Calculated properties

| Compound | Space group | Functional | Remark | Formation energy [eV per atom] |
|---|---|---|---|---|
| CaMo2O4 | Cmcm | r²SCAN | - | -2.13 |
| MgCa3O4 | Cmmm | HSE | doubtful: it includes the strain energy of another functional's geometry | -2.90 |
| ZrAgZnIn | P4mm | r²SCAN | - | -0.22 |
| Hg4SSe2Te | Pmm2 | DFT-LDA | doubtful: it includes the strain energy of another functional's geometry | -0.19 |
| Ta2Al3Sn | Fmmm | r2SCAN+SOC | - | 0.01 |
| MoRh | Cmmm | r²SCAN | - | -0.19 |
| Y2Pt3AuAl2 | P3m1 | DFT-LDA | - | -1.12 |
| BaPt2Ga2 | I4/mmm | SevenNet-0 (machine-learned potential) | - | -0.84 |
| HfMoGa | I4mm | DFT-LDA | - | -0.25 |
| Sc4Mn5RuSn2 | C2/m | PET-OMat-S (machine-learned potential) | - | -0.13 |
| BaPdSb2 | Cmcm | HSE | - | -0.95 |
| Ag2HgGeTe4 | I-42m | MACE-MPA-0 (machine-learned potential) | - | -0.14 |
| BaRhO2 | Cmcm | HSE | doubtful: it includes the strain energy of another functional's geometry | -1.77 |
| WAlO4 | C2/m | r²SCAN | - | -2.71 |
| CaLaAuIn | F-43m | SCAN | - | -0.83 |
| Zr3Rh2AuAl3 | P-62m | r²SCAN | - | -0.84 |
| YSc3InN5 | Imm2 | rev-vdW-DF2 | doubtful: it includes the strain energy of another functional's geometry | -1.59 |
| Y3Si | Pm-3m | HSE | doubtful: it includes the strain energy of another functional's geometry | -0.20 |
| AgCuSb2S4 | I-42m | GGA-PBEsol | - | -0.08 |
| Ba2PdPtH8 | C2/m | GGA-PBEsol | - | -0.52 |
| Ni4ZnAl3 | P4/mmm | DFT-LDA | - | -0.61 |
| ScGa2N3 | Imm2 | MS2 | doubtful: it includes the strain energy of another functional's geometry | -0.87 |
| TaRu3 | P6_3/mmc | HSE | - | -0.26 |
| Ca3Cd2P4 | C2/m | HSE | - | -0.85 |